Si adatom on Ir(211) precovered with 3.7 Si atoms per nm², in-plane cell area 1.09 nm² | r2SCAN+rVV10//rev-vdW-DF2 (remark: the same calculation in rev-vdW-DF2 missed its lab check on clean surfaces) | energy of formation from SiH4(g) and H2(g) -1.59 eV | shift in adsorption energy vs. the clean surface (positive if weaker) 1.07 eV
RhCp adsorbed on Rh(100) | optB88-vdW//rev-vdW-DF2 (remark: the same calculation in rev-vdW-DF2 missed its lab check) | E_form (ref. Rh(s), CH4(g), H2(g)) 4.38 eV
atomic Si adsorbed on Ni-terminated δ-Ni2Si(100) (axes b < a < c) precovered with 13.4 Si per nm², 1.05 nm² cell | optB88-vdW//rev-vdW-DF2 (remark: the same calculation in rev-vdW-DF2 missed its lab check on clean surfaces) | energy of formation from SiH4(g) and H2(g) -0.11 eV
C on Si's site near the interface of nitrided SiO2 on the polar faces of 4H-SiC, 1.1 Å into the 4H-SiC from interface 2, the C face, (000-1), of 4H-SiC against nitrided SiO2, at a site bonded to 2 C + 2 N, Fermi level at the VBM of 4H-SiC, against graphite and Si | HISS (remark: one site in one model; includes a wider rearrangement of the stack; its rebonding leaves an atom further out short of a bond; not checked against measurements) | E_f (q = +1) 3.84 eV